{"formula": "monoclinic Ga₂O₃", "case": "C_{O}-Zr_{Ga}, in its lowest form at each charge", "xc": "r2SCAN", "remark": "not checked against measurements", "algebraically smallest eigenvalue of Pij, the elastic dipole tensor, in the -1 charge state with EF at the valence-band edge (positive if the crystal expands) [eV]": 17.6, "second-largest principal value of the elastic dipole tensor Pij at q = -1 with the Fermi level at the valence band edge (positive sign for expansion) [eV]": 20.2, "largest principal value of the elastic dipole tensor in charge state -1 with the Fermi level at the VBM (positive for lattice expansion) [eV]": 22.3}
{"formula": "TiSi₂", "sg": "Cmcm, No. 63", "case": "vacancy-assisted Ag migration, on Ti's site, paired with a vacancy of Ti, axes a < c < b", "xc": "r2SCAN", "remark": "this method missed its lab check; an upper bound", "activation energy of diffusion at a fixed vacancy concentration [eV]": 4.18}
{"formula": "uncoated rutile-phase TiO₂(110)", "case": "ordered monolayer of the phosphonic acid C12H11O3P (R-PO(OH)2 → RPO3H* + H*, R = biphenyl-4-yl, H* on a surface anion), 3.49 molecules per nm², 2 per cell", "xc": "optB88-vdW on rev-vdW-DF2 geometries", "remark": "this kind of calculation missed its lab check; sensitive to the slab's thickness; such changes were mostly too negative; protons moved, so the layer isn't quite the equation's product", "ΔΦ (vacuum level shift, no band bending) [eV]": -1.79}
{"formula": "In-Ga-Zn oxide (amorphous, 5:1:6 metal atomic ratio)", "case": "In atom (neighbours O at 2.08, 2.11, 2.24, 2.26, 2.27 and 2.29 Å; nearest metal In at 3.07 Å; 2.6 Å from the defect) at interstitial H (charge +1; as a hydroxyl; nearest metals In at 2.4 Å, Zn at 2.5 Å, In at 2.6 Å, In at 2.7 Å and In at 3.0 Å)", "xc": "HSE06 ΔSCF on r²SCAN geometries", "remark": "not checked against measurements; a learned potential made the glass; without the cell's charged background, about 0.2 eV higher per unit of positive charge", "XPS chemical shift ΔEb of the In 3d level relative to its mean in the defect-free film [eV]": 0.31}